DFT results

When Ge$_{4}$Pd$_{3}$Pt in #6 is calculated with DFT-r2SCAN, the mean atoms-in-molecules (AIM) charge on Pd is -0.34 e, the mean atoms-in-molecules (AIM) charge on Pt is -0.73 e and the mean atoms-in-molecules (AIM) charge on Ge is 0.44 e.
When Au$_{2}$La$_{2}$Y$_{3}$ in #12 is calculated with DFT-r2SCAN, the mean atoms-in-molecules (AIM) charge on La is 0.68 e, the mean atoms-in-molecules (AIM) charge on Y is 1.09 e and the mean atoms-in-molecules (AIM) charge on Au is -2.31 e.
We ran DFT-r2SCAN on AlPd$_{8}$Si$_{2}$ in #12 and found that its mean atoms-in-molecules (AIM) charge on Pd is -0.48 e, its mean atoms-in-molecules (AIM) charge on Al is 1.88 e and its mean atoms-in-molecules (AIM) charge on Si is 0.99 e.
We ran DFT-r2SCAN on La2In8Ga in P4/mmm and found that its mean atoms-in-molecules (AIM) charge on La is 1.25 e, its mean atoms-in-molecules (AIM) charge on In is -0.28 e and its mean atoms-in-molecules (AIM) charge on Ga is -0.29 e.
We ran DFT-r2SCAN on Sr$_{3}$(PO$_{4}$)$_{2}$ (strontium phosphate) in #64 and found that its mean atoms-in-molecules (AIM) charge on Sr is 1.68 e, its mean atoms-in-molecules (AIM) charge on P is 3.85 e and its mean atoms-in-molecules (AIM) charge on O is -1.59 e.
When beta-IrSn$_{4}$ is calculated with DFT-r2SCAN, the mean atoms-in-molecules (AIM) charge on Ir is -1.32 e and the mean atoms-in-molecules (AIM) charge on Sn is 0.33 e.
When YNiCu3 in Cmcm is calculated with DFT-r2SCAN, the mean atoms-in-molecules (AIM) charge on Y is 1.67 e, the mean atoms-in-molecules (AIM) charge on Ni is -0.41 e and the mean atoms-in-molecules (AIM) charge on Cu is -0.42 e.
We ran DFT-r2SCAN on Ca$_{2}$MoO$_{6}$Zn in #14 and found that its mean atoms-in-molecules (AIM) charge on Ca is 1.61 e, its mean atoms-in-molecules (AIM) charge on Zn is 1.40 e, its mean atoms-in-molecules (AIM) charge on Mo is 2.85 e and its mean atoms-in-molecules (AIM) charge on O is -1.25 e.
We ran DFT-r2SCAN on Co$_{4}$HfMo in #216 and found that its mean atoms-in-molecules (AIM) charge on Hf is 1.55 e, its mean atoms-in-molecules (AIM) charge on Mo is 0.12 e and its mean atoms-in-molecules (AIM) charge on Co is -0.42 e.
We ran r2SCAN+rVV10 on AcI$_{2}$LiO in #129 and found that its mean atoms-in-molecules (AIM) charge on Li is 0.91 e, its mean atoms-in-molecules (AIM) charge on Ac is 2.19 e, its mean atoms-in-molecules (AIM) charge on O is -1.45 e and its mean atoms-in-molecules (AIM) charge on I is -0.82 e.
We ran DFT-r2SCAN on AgAl$_{2}$La$_{3}$ in #123 and found that its mean atoms-in-molecules (AIM) charge on La is 1.12 e, its mean atoms-in-molecules (AIM) charge on Ag is -1.07 e and its mean atoms-in-molecules (AIM) charge on Al is -1.15 e.
When Bi$_{2}$CrSe$_{4}$ in #12 is calculated with r2SCAN+rVV10, the mean atoms-in-molecules (AIM) charge on Bi is 1.11 e, the mean atoms-in-molecules (AIM) charge on Cr is 1.14 e and the mean atoms-in-molecules (AIM) charge on Se is -0.84 e.
When Co$_{3}$GaPr$_{3}$ in #63 is calculated with DFT-r2SCAN, the mean atoms-in-molecules (AIM) charge on Pr is 1.13 e, the mean atoms-in-molecules (AIM) charge on Co is -0.90 e and the mean atoms-in-molecules (AIM) charge on Ga is -0.69 e.
We ran DFT-r2SCAN on Al$_{4}$Au$_{3}$Ba$_{2}$Cu in #115 and found that its mean atoms-in-molecules (AIM) charge on Ba is 1.25 e, its mean atoms-in-molecules (AIM) charge on Cu is -0.87 e, its mean atoms-in-molecules (AIM) charge on Au is -2.27 e and its mean atoms-in-molecules (AIM) charge on Al is 1.29 e.
We ran r2SCAN+rVV10 on Ac$_{2}$Cs$_{3}$NpTe$_{6}$ in #12 and found that its mean atoms-in-molecules (AIM) charge on Cs is 0.76 e, its mean atoms-in-molecules (AIM) charge on Ac is 1.92 e, its mean atoms-in-molecules (AIM) charge on Np is 1.71 e and its mean atoms-in-molecules (AIM) charge on Te is -1.31 e.
When LaRh$_{2}$Sb in #62 is calculated with DFT-r2SCAN, the mean atoms-in-molecules (AIM) charge on La is 1.52 e, the mean atoms-in-molecules (AIM) charge on Rh is -0.76 e and the mean atoms-in-molecules (AIM) charge on Sb is 0.00 e.
When HfTi2Ni3PdAs4 in Pm is calculated with DFT-r2SCAN, the mean atoms-in-molecules (AIM) charge on Hf is 1.65 e, the mean atoms-in-molecules (AIM) charge on Ti is 1.45 e, the mean atoms-in-molecules (AIM) charge on Ni is -0.20 e, the mean atoms-in-molecules (AIM) charge on Pd is -0.42 e and the mean atoms-in-molecules (AIM) charge on As is -0.89 e.
When AgAs$_{2}$AuBa$_{2}$ in #187 is calculated with r2SCAN+rVV10, the mean atoms-in-molecules (AIM) charge on Ba is 1.35 e, the mean atoms-in-molecules (AIM) charge on Ag is -0.21 e, the mean atoms-in-molecules (AIM) charge on Au is -0.62 e and the mean atoms-in-molecules (AIM) charge on As is -0.94 e.
We ran DFT-r2SCAN on Sr2TiGeO6 in Fm-3m and found that its mean atoms-in-molecules (AIM) charge on Sr is 1.62 e, its mean atoms-in-molecules (AIM) charge on Ti is 2.33 e, its mean atoms-in-molecules (AIM) charge on Ge is 2.56 e and its mean atoms-in-molecules (AIM) charge on O is -1.36 e.
We ran r2SCAN+rVV10 on LiNaSe$_{2}$Sn in #12 and found that its mean atoms-in-molecules (AIM) charge on Na is 0.86 e, its mean atoms-in-molecules (AIM) charge on Li is 0.86 e, its mean atoms-in-molecules (AIM) charge on Sn is 0.80 e and its mean atoms-in-molecules (AIM) charge on Se is -1.26 e.
We ran DFT-r2SCAN on AlMg$_{2}$Pt$_{4}$Y in #166 and found that its mean atoms-in-molecules (AIM) charge on Y is 1.81 e, its mean atoms-in-molecules (AIM) charge on Mg is 1.61 e, its mean atoms-in-molecules (AIM) charge on Pt is -1.79 e and its mean atoms-in-molecules (AIM) charge on Al is 2.12 e.
We ran DFT-r2SCAN on La4C2N5 in C2/m and found that its mean atoms-in-molecules (AIM) charge on La is 1.73 e, its mean atoms-in-molecules (AIM) charge on C is 0.50 e and its mean atoms-in-molecules (AIM) charge on N is -1.59 e.
When C12H16Cs2N12O16Zn in C2/m is calculated with r2SCAN+rVV10, the mean atoms-in-molecules (AIM) charge on Cs is 0.93 e, the mean atoms-in-molecules (AIM) charge on Zn is 1.39 e, the mean atoms-in-molecules (AIM) charge on C is 1.96 e, the mean atoms-in-molecules (AIM) charge on O is -1.26 e, the mean atoms-in-molecules (AIM) charge on N is -1.34 e and the mean atoms-in-molecules (AIM) charge on H is 0.58 e.
We ran r2SCAN+rVV10 on HfS$_{4}$Sn in #12 and found that its mean atoms-in-molecules (AIM) charge on Hf is 2.27 e, its mean atoms-in-molecules (AIM) charge on Sn is 1.70 e and its mean atoms-in-molecules (AIM) charge on S is -0.99 e.
We ran DFT-r2SCAN on Li$_{2}$S$_{5}$Sr$_{2}$Zr in #12 and found that its mean atoms-in-molecules (AIM) charge on Li is 0.88 e, its mean atoms-in-molecules (AIM) charge on Sr is 1.54 e, its mean atoms-in-molecules (AIM) charge on Zr is 2.23 e and its mean atoms-in-molecules (AIM) charge on S is -1.42 e.
We ran r2SCAN+rVV10 on BiCaCsO$_{3}$ in #11 and found that its mean atoms-in-molecules (AIM) charge on Cs is 0.80 e, its mean atoms-in-molecules (AIM) charge on Ca is 1.57 e, its mean atoms-in-molecules (AIM) charge on Bi is 1.68 e and its mean atoms-in-molecules (AIM) charge on O is -1.35 e.
When CeGePd$_{2}$ in #62 is calculated with DFT-r2SCAN, the mean atoms-in-molecules (AIM) charge on Ce is 1.53 e, the mean atoms-in-molecules (AIM) charge on Pd is -0.68 e and the mean atoms-in-molecules (AIM) charge on Ge is -0.18 e.
We ran DFT-r2SCAN on GaMnNi$_{3}$ in #15 and found that its mean atoms-in-molecules (AIM) charge on Mn is 0.64 e, its mean atoms-in-molecules (AIM) charge on Ni is -0.30 e and its mean atoms-in-molecules (AIM) charge on Ga is 0.25 e.
When CaCu2Ge2 in P4/nmm is calculated with DFT-r2SCAN, the mean atoms-in-molecules (AIM) charge on Ca is 1.41 e, the mean atoms-in-molecules (AIM) charge on Cu is -0.27 e and the mean atoms-in-molecules (AIM) charge on Ge is -0.44 e.
When Pd$_{4}$SnTe in #63 is calculated with DFT-r2SCAN, the mean atoms-in-molecules (AIM) charge on Pd is -0.24 e, the mean atoms-in-molecules (AIM) charge on Sn is 0.80 e and the mean atoms-in-molecules (AIM) charge on Te is 0.14 e.
We ran DFT-r2SCAN on Ca$_{4}$Ir in #141 and found that its mean atoms-in-molecules (AIM) charge on Ir is -3.51 e.
We ran r2SCAN+rVV10 on Ba$_{7}$Bi$_{4}$O in #12 and found that its mean atoms-in-molecules (AIM) charge on Ba is 1.27 e, its mean atoms-in-molecules (AIM) charge on Bi is -1.86 e and its mean atoms-in-molecules (AIM) charge on O is -1.44 e.